{"compound": "K₂LiCoH₆", "space_group": "#225", "method": "HSE06", "calculated band gap [eV]": 4.1}
{"compound": "Cr₂H(NH₂)₅", "space_group": "#6", "method": "r2SCAN+rVV10", "density [g/cm³]": 1.94, "energy above competing phases [meV/atom]": 33, "cohesive energy [eV/atom]": 3.59}